Simulation summary

With rev-vdW-DF2, we obtain for C₂H₅ adlayer on the Ru(0001) surface (A = 1.02 nm²) a Φ at 7.9 adsorbates per nm² of 3.82 eV, an average net Bader charge on each adsorbate at 7.9 nm^-2 of -0.27 e, a Φ at 8.8 adsorbates per nm² of 3.85 eV and an average net Bader charge on each adsorbate at 8.8 nm^-2 of -0.27 e. Calculations on initially clean Mo(110) after adsorption of 14.3 Cl atoms per nm² (cell area 0.84 nm²) with rev-vdW-DF2//r2SCAN+rVV10 (remark: a rebuilt layer, which a real surface needn't reach; r2SCAN+rVV10 missed its lab check on level shifts) yield a WF of 5.76 eV and a Φ(modified) − Φ(unmodified) of 0.99 eV.